Simulation summary

compound, symmetry, theory, result
MgCoGe₂, Cmcm, r2SCAN meta-GGA, states at the Fermi level per eV per atom of its element (Co 3d) 0.65; states at the Fermi level per eV per atom of its element (Ge 4s) 0.035; states at the Fermi level per eV per atom of its element (Ge 4p) 0.24
Eu2YbTaO6, C2/m, r2SCAN meta-GGA, states at the Fermi level per eV per atom of its element (Eu 5d) 0.051; states at the Fermi level per eV per atom of its element (Eu 4f) 4.03; states at the Fermi level per eV per atom of its element (Yb 5d) 0.019; states at the Fermi level per eV per atom of its element (Yb 4f) 3.18; states at the Fermi level per eV per atom of its element (Ta 5d) 0.058; states at the Fermi level per eV per atom of its element (O 2p) 0.038
Mo₅Ge₃C, P6₃/mcm, r2SCAN meta-GGA, states at the Fermi level per eV per atom of its element (Mo 4d) 1.07; states at the Fermi level per eV per atom of its element (Ge 4s) 0.019; states at the Fermi level per eV per atom of its element (Ge 4p) 0.067; states at the Fermi level per eV per atom of its element (C 2p) 0.047
Ti₆NbRh₅, Immm, r2SCAN meta-GGA, states at the Fermi level per eV per atom of its element (Ti 3d) 0.66; states at the Fermi level per eV per atom of its element (Nb 4d) 0.31; states at the Fermi level per eV per atom of its element (Rh 4d) 0.41
Sr₃Ag₉Al₂, Immm, r2SCAN meta-GGA, states at the Fermi level per eV per atom of its element (Sr 4d) 0.50; states at the Fermi level per eV per atom of its element (Ag 4d) 0.043; states at the Fermi level per eV per atom of its element (Al 3p) 0.85
Sr2AgGa2, C2/m, r2SCAN meta-GGA, states at the Fermi level per eV per atom of its element (Sr 4d) 0.40; states at the Fermi level per eV per atom of its element (Ag 4d) 0.053; states at the Fermi level per eV per atom of its element (Ga 4s) 0.021; states at the Fermi level per eV per atom of its element (Ga 4p) 0.61
Cu₃MnTe₂S₂, Cmm2, r2SCAN meta-GGA, states at the Fermi level per eV per atom of its element (Cu 3d) 0.23; states at the Fermi level per eV per atom of its element (Mn 3d) 0.43; states at the Fermi level per eV per atom of its element (Te 5s) 0.011; states at the Fermi level per eV per atom of its element (Te 5p) 0.51; states at the Fermi level per eV per atom of its element (S 3p) 0.32
Tm5Bi3, Pnma, r²SCAN+rVV10, states at the Fermi level per eV per atom of its element (Tm 5d) 0.89; states at the Fermi level per eV per atom of its element (Bi 6s) 0.007; states at the Fermi level per eV per atom of its element (Bi 6p) 0.086
EuMgAg₅, I4̄m2, r2SCAN meta-GGA, states at the Fermi level per eV per atom of its element (Eu 5d) 0.83; states at the Fermi level per eV per atom of its element (Eu 4f) 0.62; states at the Fermi level per eV per atom of its element (Ag 4d) 0.039
FeIrO₅, P1̄, r²SCAN+U, states at the Fermi level per eV per atom of its element (Fe 3d) 0.21; states at the Fermi level per eV per atom of its element (Ir 5d) 0.75; states at the Fermi level per eV per atom of its element (O 2p) 0.27
Ag₄Zn₂Al₃, C2/m, r2SCAN meta-GGA, states at the Fermi level per eV per atom of its element (Ag 4d) 0.049; states at the Fermi level per eV per atom of its element (Zn 3d) 0.008; states at the Fermi level per eV per atom of its element (Al 3p) 0.34
Zr₄Cu₂C, Fd3̄m, r2SCAN meta-GGA, states at the Fermi level per eV per atom of its element (Zr 4d) 0.87; states at the Fermi level per eV per atom of its element (Cu 3d) 0.15; states at the Fermi level per eV per atom of its element (C 2p) 0.056
Zr₆Zn₅Al, Immm, r2SCAN meta-GGA, states at the Fermi level per eV per atom of its element (Zr 4d) 0.89; states at the Fermi level per eV per atom of its element (Zn 3d) 0.012; states at the Fermi level per eV per atom of its element (Al 3p) 0.20
ScRuGa₂, P2₁/m, r2SCAN meta-GGA, states at the Fermi level per eV per atom of its element (Sc 3d) 0.42; states at the Fermi level per eV per atom of its element (Ru 4d) 0.62; states at the Fermi level per eV per atom of its element (Ga 4s) 0.032; states at the Fermi level per eV per atom of its element (Ga 4p) 0.24
SrPd₉Ge₃, C2/m, r2SCAN meta-GGA, states at the Fermi level per eV per atom of its element (Sr 4d) 0.25; states at the Fermi level per eV per atom of its element (Pd 4d) 0.34; states at the Fermi level per eV per atom of its element (Ge 4s) 0.042; states at the Fermi level per eV per atom of its element (Ge 4p) 0.53
Ba₄Bi₃FeO₁₂, Im3̄m, r²SCAN+U, states at the Fermi level per eV per atom of its element (Ba 5d) 0.002; states at the Fermi level per eV per atom of its element (Bi 6s) 0.18; states at the Fermi level per eV per atom of its element (Bi 6p) 0.035; states at the Fermi level per eV per atom of its element (Fe 3d) 0.19; states at the Fermi level per eV per atom of its element (O 2p) 0.10